Calculated properties

bare (111) surface of cubic bixbyite Y2O3, surface O atom (bonded to H and 3 Y; 0.2 Å above the adsorbate-free surface's top heavy atom) beside reacted EtSH (split into C2H5S (on Y) and H (on O)), coverage 0.52 per nm² | r2SCAN ΔSCF on r2SCAN+rVV10 geometries (remark: its lab check passed, but had no case like this; other products may be lower) | core-level O 1s binding energy (from the vacuum level of the adsorbate-free surface, calibrated to one measured line) 536.43 eV | core-level O 1s binding-energy shift (relative to the substrate's own line) 2.62 eV | initial-state part of the O 1s shift (relative to the substrate's own line) 1.27 eV | final-state (screening) part of the O 1s shift (relative to the substrate's own line) 1.35 eV
the reaction RhF5* → RhF4* + F* on Si-terminated MnP-type RhSi(011) (axes b < a < c) precovered with 7.6 F per nm², 1.58 nm² cell | rev-vdW-DF2 (remark: this method puts whole depositions too far uphill; the surface itself rearranges; the layer rearranges into a higher form than its reference, and a lower one may exist; an adsorbed state may be short-lived; the search may have missed a lower arrangement of the layer) | reaction energy (each species adsorbed separately) -3.31 eV
niobium nitride (Fm-3m), under a constant hydrostatic tension of 2 GPa, in tension along [100], other stresses relaxed, stress and strain counted from the hydrostatic state | DFT-r2SCAN (remark: in r2SCAN the structure is unstable, or nearly so, even before it's strained) | transverse strain (perpendicular to the load and to [010], at 1% tensile strain) -0.2 % | transverse strain (perpendicular to the load and to [010], at 2.5% tensile strain) -0.4 % | transverse strain (perpendicular to the load and to [010], at 5% tensile strain) -0.9 % | transverse strain (perpendicular to the load and to [010], at 7.5% tensile strain) -1.3 % | transverse strain (perpendicular to the load and to [010], at 10% tensile strain) -1.7 % | transverse strain (perpendicular to the load and to [010], at 12.5% tensile strain) -2.1 %
3C-silicon carbide (F-43m), substitutional arsenic on the silicon site paired with a vacant silicon site (AsSi–VSi), in the lowest form on its migration path | DFT-HSE06 (remark: a rival form or path lies close; not checked against measurements) | lowest principal value of the elastic dipole (positive if it expands the crystal) (charge 0) -28.9 eV | middle principal value of the elastic dipole (positive if it expands the crystal) (charge 0) -3.3 eV | highest principal value of the elastic dipole (positive if it expands the crystal) (charge 0) 5.5 eV
zinc blende gallium phosphide, substitutional oxygen on the phosphorus site paired with substitutional tellurium on the phosphorus site (OP–TeP), charge +1, spin 1/2, about C1 symmetry, nucleus: Te with 4 Ga at 2.63 to 2.67 Å, part of the defect, 4.43 Å from the atom with the most spin | r2SCAN on HSE06 geometries (remark: this charge is never the stable one) | net spin on the atom (in its Voronoi cell) 0.009 electrons
an O vacancy with added H near the interface of amorphous Al2O3 on amorphous SiO2, 1.7 Å into the amorphous SiO2 from interface 1 | DFT-r2SCAN (remark: one site in one model; not checked against measurements) | binding energy (positive if bound) relative to interstitial H 4.3 Å into the amorphous SiO2 (Fermi level at mid-gap of amorphous Al2O3) 1.61 eV | binding energy (positive if bound) relative to interstitial H 4.3 Å into the amorphous SiO2 (Fermi level at the CBM of amorphous Al2O3) -0.06 eV
GeS2 glass, one Cl2 molecule, at one cell's lowest site, centred 2.84 Å from the nearest atom of the undisturbed glass, closest contact Cl to S 2.61 Å | rev-vdW-DF2 on r2SCAN+rVV10 geometries (remark: not checked against measurements; a learned potential made the glass; for the intact gas, which may also react with the glass) | solution energy (from the free gas, negative if bound) -0.51 eV
the gas-phase ligand exchange SiH2I2 + SiCl(CH3)3 → SiHClI2 + SiH(CH3)3 | ωB97X-D3(BJ) | Si-Cl distance (new bond in the first product) 2.03 Å | Si-Cl Mayer bond order (new bond in the first product) 1.21 | Hirshfeld charge on the Si in the first product 0.25 e | Si-H distance (new bond in the second product) 1.49 Å | Si-H Mayer bond order (new bond in the second product) 0.94 | Hirshfeld charge on the Si in the second product 0.36 e
2-cation-layer free-standing (110) slab of α-PbO2-structured GeO2 (Pbcn), indexed on a 4.3 × 5.3 × 4.8 Å cell, bare | LDA on r2SCAN+rVV10 geometries (remark: not checked against measurements) | surface energy (mean of both faces) 1.41 J/m² | energy relative to the bulk rutile (P42/mnm) phase 808.0 meV per cation | energy of the crystal that it was cut from relative to the bulk rutile (P42/mnm) phase 91.3 meV per cation | magnitude of the difference between its faces' vacuum levels 0.00 eV
indium gallium zinc oxide (R3m), interstitial fluorine (F_i), ordered model, charge -1, no free-carrier scattering, 1e20 defects/cm³ | r2SCAN + T-matrix and Boltzmann transport (remark: this method missed its lab check on dopants that give free carriers; the defect's scattering is probably a little low; the real, disordered material conducts heat much less well) | mean phonon-defect scattering rate (1.5 THz) 3.0 ns⁻¹ | mean phonon-defect scattering rate (2 THz) 17 ns⁻¹
baddeleyite-type hafnium oxide, substitutional fluorine on the oxygen site paired with substitutional strontium on the hafnium site (FO–SrHf), charge 0, spin 1/2, on the O site with 3 Hf at a mean 2.08 Å, about C1 symmetry, nucleus: F with 2 Hf at 2.07 to 2.20 Å and 1 Sr at 2.30 Å, part of the defect, 3.09 Å from the atom with the most spin | r2SCAN on HSE06 geometries (remark: this charge is never the stable one; in a test radical the isotropic part was over 25% off the all-electron value) | isotropic ¹⁹F hyperfine coupling a -0.49 MHz | axial ¹⁹F hyperfine coupling b (A∥ = a + 2b) 1.63 MHz
protolytic ligand exchange Sc(N(CH3)2)3 + N2H4 → Sc(N(CH3)2)2(NH2NH) + HN(CH3)2 in the gas phase | transition-state theory with Eckart tunneling on r2SCAN-D4//ωB97X-D3(BJ) (remark: the same calculation in ωB97M-V missed its lab check on rates; in ωB97M-V at 300 °C it's limited by collisions, so only an upper bound; overstated, as the saddle lies below the reactants) | log10 of the rate constant in cm³ molecule⁻¹ s⁻¹ (100 °C, high-pressure limit) -9.4 | log10 of the rate constant in cm³ molecule⁻¹ s⁻¹ (200 °C, high-pressure limit) -9.3 | log10 of the rate constant in cm³ molecule⁻¹ s⁻¹ (300 °C, high-pressure limit) -9.3 | log10 of the rate constant in cm³ molecule⁻¹ s⁻¹ (400 °C, high-pressure limit) -9.3
gas-phase abstraction MoHCp(CO)3 + CH3 → MoCp(CO)3 + CH4 | ωB97M-V//ωB97X-D3(BJ) (remark: this method missed its lab check on transition metals' reaction enthalpies) | reaction enthalpy at 298 K -154.7 kJ/mol | Gibbs energy of reaction at 100 °C and 1 bar -156.7 kJ/mol | Gibbs energy of reaction at 200 °C and 1 bar -156.6 kJ/mol | Gibbs energy of reaction at 300 °C and 1 bar -156.2 kJ/mol | Gibbs energy of reaction at 400 °C and 1 bar -155.6 kJ/mol
thermal ALD of CuAl on Al/Cu-terminated η2-CuAl(001) (axes b < c < a) from Cu(hfac)2, then Al(C2H5)3, doses: 10 Pa for 2 s then 100 Pa for 10 s, with 5 s purges, hfac: hexafluoroacetylacetonate | a mean-field microkinetic model on r2SCAN+rVV10//rev-vdW-DF2 (worse than guessing on published processes) (remark: this model missed its lab check; the precursor already loosens a ligand as it lands; the model has no sink for the precursor's carbon, so any that stays limits growth; saturation is unsure, as dense layers rebuild the surface; no growth of CuAl, with solid Al2O3 favoured; that may be false, as this functional puts deposition too far uphill; the co-reactant alone keeps depositing its own metal) | net Al growth per cycle (200 °C) 0.00 atoms/nm² | net Cu growth per cycle (200 °C) 0.00 atoms/nm² | net Al growth per cycle (300 °C) 0.00 atoms/nm² | net Cu growth per cycle (300 °C) 0.00 atoms/nm²
amorphous Ga-Zn oxide (Ga:Zn = 5:1), O atom (bonded to 2 Ga and 1 Zn; 3.31 Å from the defect) at an O vacancy holding one H (charge +1; as H on metal; the missing O was bonded to 2 Ga and 1 Zn; nearest metals Ga at 1.6 Å, Zn at 2.3 Å, Ga at 2.8 Å, Ga at 2.8 Å and Ga at 3.2 Å) | DFT-r2SCAN (remark: such values missed their lab check; a learned potential made the glass) | quadrupole coupling C_Q of ¹⁷O 5.88 MHz | field-gradient asymmetry η 0.34
p(2×1)-O/W(110) (0.5 ML, threefold hollow), Cl atom (in Cl3Hf; bonded to Hf) of the adsorbed product of the step HfCl4 → HfCl3* + Cl*, coverage 0.88 per nm² | r2SCAN on r2SCAN+rVV10 geometries (remark: the product may have lower forms) | Bader charge of Cl (ground state) -0.61 e | Bader charge of Cl (with the core hole, counting its charge) 0.02 e | adsorbate's gain of Bader electrons with the core hole (which overstates the charge transfer) 0.68
antipolar orthorhombic (Pbca) ZrO2 with Al on 3.12% of the cation sites and Cl on 1.56% of the anion sites, stress-free, one quasi-random Zr31AlO63Cl cell | r2SCAN+rVV10 | effective coordination number of Cl 2.6 | mean bond length of Cl 2.463 Å
step SiH2Cl2* → SiHCl2* + H* on Cp-precovered NiSi(111) (Ni/Si termination, 1.9 Cp nm⁻²), 1.54 nm² cell | harmonic transition-state theory on rev-vdW-DF2 (remark: this method missed its lab check on clean surfaces' barriers; an adsorbed state may be short-lived; getting through the layer probably has a higher barrier; no saddle, as the path falls straight to the products) | log10 of the forward rate constant in s⁻¹ (200 °C) 12.0 | log10 of the forward rate constant in s⁻¹ (300 °C) 11.9 | log10 of the forward rate constant in s⁻¹ (400 °C) 11.7
aqueous conversion of [Ru(C4H3O6)(OH)(H2O)2] (octahedral, triplet, ligand bound by 1 alcohol O and 2 carboxyl O, protonated at alcohol O) to [Ru(C4H4O6)(OH)2(H2O)2] (octahedral, singlet, ligand bound by 1 alcohol O and 1 carboxyl O, protonated at alcohol O and carboxyl O), balanced by liquid water; ligand, in any protonation state: L-tartrate | PBE0-D3(BJ)/SMD//B3LYP-D4 with no outer waters (remark: not checked against measurements) | standard Gibbs energy change at 25 °C 27.7 kJ/mol
SiHCl3* dissociation to SiCl3* and H* on CH3CH(CH3)O-precovered (4.4 nm⁻²), Si-terminated C54-TiSi2(111), 1.36 nm² cell | rev-vdW-DF2 (remark: this method missed its lab check on clean surfaces' barriers; the surface itself rearranges; the layer rearranges into a lower form than its reference; the layer has a lower arrangement that the search missed; the barrier may be too high, as the path starts above the reactants' lowest state; counts from the reactant's rearranged layer; the top may be too high, as its layer is in a higher form than the reactant's; the search may have missed a lower arrangement of the layer; the barrier may be too low, as DFT didn't follow the whole path) | activation barrier from the adsorbed reactant 1.67 eV
α-cristobalite SiO2(101) with 4.9 single silanols per nm², band of the C-C stretch of CH bonded to two C and Hf (the lower in wavenumber of 2 such; one mode per cell) at the reacting site after the step O-Hf(C5H5)(NMe2)(OH)* + H2O → O-Hf(C5H5)(OH)2* + HNMe2 (earlier: HfCp(NMe2)3 binds at O-H and loses NMe2 as HNMe2, then H2O replaces the grafted group's NMe2 with OH, releasing HNMe2), 1.6 nm² cell | rev-vdW-DF2 (remark: not checked against measurements; the product may have lower forms) | infrared intensity (per cell, field normal to the surface) 0.2 km/mol
O vacancy with 2 La substituting for 2 neighboring Hf near the a-HfO2/a-SiO2 interface, 2.7 Å into the amorphous HfO2 from interface 1 | DFT-HSE06 (remark: one site in one model) | net spin moment (charge state -2) 0.00 μB
a-InGaZnO (In:Ga:Zn = 2:1:3), In atom (bonded to 6 O; 3.75 Å from the defect) at interstitial H (charge -1; as a hydroxyl; nearest metals Zn at 2.3 Å, Zn at 2.4 Å, Zn at 2.5 Å, Zn at 2.6 Å and In at 2.8 Å) | DFT-r2SCAN (remark: such values missed their lab check, which had only other elements; a learned potential made the glass; metals trap two of the electrons, and in HSE06 such forms are almost never as stable as charge +1; includes a lasting rearrangement of the glass) | quadrupole coupling C_Q of ¹¹⁵In -151 MHz | field-gradient asymmetry η 0.81
wurtzite AlN (P63mc), Re on Al's site, net spin 0 μB at charge +4 and 1 μB at charge +3 | DFT-HSE06 (remark: an unsure charge correction) | mass-weighted displacement ΔQ between the charge states (+4/+3) 1.22 amu^½ Å | largest displacement of an atom between the charge states (+4/+3) 0.07 Å
Ge(100)-(2×1), with one OH and one H on each dimer, and every OH on the same side of the row, O atom (in C5H2F6O2; bonded to H and C; accepting an H bond from O, donating an H bond to O) of reacted hexafluoroacetylacetone (enol) (turned into C5H3F6O3 (with OH from the slab, on Ge)), coverage 0.78 per nm² | HSE06 ΔSCF on r2SCAN+rVV10 geometries (remark: not checked against measurements; other products may be lower) | core-level O 1s binding-energy shift (relative to O bonded to H and C in gaseous Hhfac) -2.10 eV
Si(110) surface with each topmost Si atom bonded to one F atom, etch step (*Si)(*SiF)2SiF + F2(g) → (*Si)(*SiF)SiF2 + *SiF2 (F2 breaking the Si-Si chain bond), 1.25 nm² cell | r2SCAN+rVV10 (remark: the molecule's second half may instead land elsewhere or escape) | length of the new Si-F bond in the product (shorter of two) 1.60 Å | length of the new Si-F bond in the product (longer of two) 1.60 Å
Si-Si bond cleavage in SiF3-SiH2PH2 by OH⁻ in aqueous solution (P-doped Si cluster model), 3 further explicit waters, etchant at 1 mol/L, associative path | ωB97M-V/SMD//B3LYP-D4 (remark: this method missed its lab check) | gas-phase electronic part of the Gibbs energy barrier at 25 °C 44.3 kJ/mol | continuum solvation part of the Gibbs energy barrier at 25 °C 32.0 kJ/mol | zero-point part of the Gibbs energy barrier at 25 °C -7.2 kJ/mol | thermal enthalpy part of the Gibbs energy barrier at 25 °C -0.4 kJ/mol | entropic (-TΔS) part of the Gibbs energy barrier at 25 °C -0.2 kJ/mol
amorphous oxide of Ga and Zn in the atomic ratio 1:1, O atom (bonded to 2 Ga and 1 Zn; 2.95 Å from the defect) at an O vacancy holding one H (charge +1; as H on metal; the missing O was bonded to 1 Ga and 2 Zn; nearest metals Ga at 1.7 Å, Zn at 2.0 Å, Zn at 2.2 Å, Zn at 2.9 Å and Zn at 3.8 Å) | DFT-r2SCAN (remark: not checked against measurements; a learned potential made the glass; without the cell's charged background, about 0.2 eV higher per unit of positive charge; with the core hole its sign may differ) | initial-state O 1s binding-energy shift (relative to its element's mean in the defect-free film) 0.11 eV | initial-state O 1s binding-energy shift (relative to the same atom without the defect) 0.15 eV
a bilayer of GaSe-type Ga2SSe (S-Ga-Ga-Se from the bottom) on GaSe-type Ga2SSe (Se-Ga-Ga-S from the bottom) sliding from AbbA BccB to AbbA CaaC stacking, sites lettered from the bottom, anions in capitals | r2SCAN+rVV10 (remark: not checked against measurements; the shear stress is rough) | peak interlayer shear stress 303 MPa
layered hexagonal (held flat) AlN with Zn on 16.7% of the cation sites and Zr on 16.7% of the cation sites, clamped to the wurtzite phase's (0001) plane at -2% biaxial strain, one quasi-random Al32Zn8Zr8N48 cell | r2SCAN+rVV10 | effective coordination number of Al 3.3 | mean bond length of Al 1.802 Å | effective coordination number of Zn 3.1 | mean bond length of Zn 1.895 Å | effective coordination number of Zr 3.9 | mean bond length of Zr 2.018 Å
ordered Hf0.5Zr0.5O2 (Pc), substitutional silicon on the hafnium site paired with substitutional tungsten on the hafnium site (SiHf–WHf), polar orthorhombic phase, Hf and Zr in alternate (001) planes, charge -1, spin 3/2, about C1 symmetry, nucleus: Zr with 7 O at 2.05 to 2.28 Å, 3.42 Å from the atom with the most spin | PBEsol on HSE06 geometries (remark: hardly checked against measurements for such a metal; the isotropic part is numerically unsure by about 3 MHz; the isotropic part lacks core polarization) | isotropic ⁹¹Zr hyperfine coupling a -5.07 MHz
amorphous oxide of In and Ga in the atomic ratio 1:5, Ga atom (bonded to 4 O; 3.10 Å from the defect) at an O vacancy holding one H (charge +1; as H on metal; the missing O was bonded to 1 In and 2 Ga; nearest metals Ga at 1.7 Å, In at 2.1 Å, Ga at 2.3 Å, Ga at 3.2 Å and Ga at 3.4 Å) | DFT-r2SCAN (remark: not checked against measurements; a learned potential made the glass; without the cell's charged background, about 0.2 eV higher per unit of positive charge; with the core hole its sign may differ) | initial-state Ga 1s binding-energy shift (relative to its element's mean in the defect-free film) -0.05 eV | initial-state Ga 1s binding-energy shift (relative to the same atom without the defect) 0.06 eV